Calculated properties

PBE gives the (100) surface plane of B31 NiSi (7.6 Å film) a density of states within about 0.2 eV of the Fermi level of 0.567 states/eV per atom.

PBE predicts that the (100) surface plane of orthorhombic ZrCoH3 in Cmcm, orthorhombic (3.5 Å film) has a density of states within about 0.2 eV of the Fermi level of 0.316 states/eV per atom, a spin polarisation near the Fermi level of -2.64 % and a largest spin moment on one atom of 1.214 μB.